Calculated properties

compound	space group	system	theory	Einstein wavenumber ν̃_E in the stiffest direction with the remaining atoms held fixed [cm^-1]	Einstein wavenumber along the intermediate principal axis (all other atoms fixed) [cm^-1]	Einstein wavenumber along the softest principal axis (all other atoms fixed) [cm^-1]
ZrHfO4	Pc, No. 7	C–Ta complex (C_O–Ta_Hf), polar orthorhombic phase, Hf and Zr in alternate (001) planes, charge +3, at a 3-fold site of O, C1 symmetry, atom: the defect's C, with 2 O, 1 Ta and 1 Hf as neighbours	DFT (r2SCAN)	899	605	539